Computed values

- Mg3HfTiMnN6 in No. 5: LAK (remark: doubtful) electron band mass 0.52 m₀
- La2S3 (lanthanum sulfide) in No. 12: DFT-r2SCAN unit-cell parameter a 7.391 Å, unit cell dimension b 12.74 Å, c 7.155 Å
- BaCuBiSe3 in No. 11, (010) face, 6.2 Å thin film: DFT-PBEsol electron affinity (EA) 3.38 eV
- YMnCo4 in No. 216, iron substituting for manganese, substitution level 1/4: MS0 (remark: doubtful: it includes the strain energy of another functional's geometry) substitutional energy 0.21 eV
- ScSi (scandium monosilicide) in No. 62: DFT-r2SCAN average DOS within approximately ±0.4 eV of the Fermi level 0.470 states/eV per atom
- Cr4Ni in No. 69, (010) face, 3.9 Å thin film: HSE12 WF 4.75 eV
- Ti2CrPt9 in No. 123, tungsten substituting for chromium, substitution level 1/4: DFT-r2SCAN (remark: doubtful) total spin moment ms of the cell 11.6 Bohr magnetons
- CdGeN2 (cadmium germanium nitride) in No. 122, silver substituting for cadmium, 25% Ag-doped: DFT-r2SCAN calculated maximum gap around the Fermi energy 0.778 eV, calculated energy separation between the highest filled and lowest empty states 0.000 eV
- RbTlS in No. 160: DFT-HSE06 unit-cell parameter a 4.378 Å, c 19.05 Å
- IrIn2BiO8 in Cmmm, neutral O vacancy (next to 1 Bi and 2 In), 24-atom cell: DFT-HSE06 (remark: not the ground state) calculated maximum gap around the Fermi energy 0.982 eV, calculated energy separation between the highest filled and lowest empty states 0.982 eV, total spin moment ms of the cell 4 Bohr magnetons, largest single-site spin moment (m_max) 0.980 Bohr magnetons
- Pd2AgGa, (110)-oriented film, ca. 8 Å thick, outermost silver exchanged for cadmium: DFT-PBEsol mean nearest-neighbor separation 2.603 Å, thickness between the outermost atoms 6.678 Å, distance from a substituent to the closest unsubstituted atom of the slab 2.844 Å
- K2PdS2 in No. 71, (100) face, 9.0 Å thin film: DFT-HSE06 (remark: doubtful: the run may have ended in a false, metastable or unconverged electronic or spin state) WF 2.51 eV